Computed values

Formula	Space group	System	Method	Remark	Result
Fe3Ga2	R-3m, #166	(10-11) face, film 4.2 angstroms in thickness	DFT (PBEsol)	-	density of states within about 0.2 eV of the Fermi level 1.098 states/eV per atom; largest spin moment on one atom 2.349 μB
SrPbSe2	P4/mmm, #123	Bi_Pb, 1 in every 8 substituted	r2SCAN meta-GGA	doubtful	net spin moment of the cell 0.500 μB; largest spin moment on one atom 0.190 μB
Ta3GaC	Cmcm	-	GAM	-	density of states within about 0.4 eV of the Fermi level 0.375 states/eV per atom
HfSnS4	C2/m	-	r2SCAN+D3(BJ)	-	calculated widest gap near the Fermi level 0.529 eV; calculated gap between filled and empty levels 0.529 eV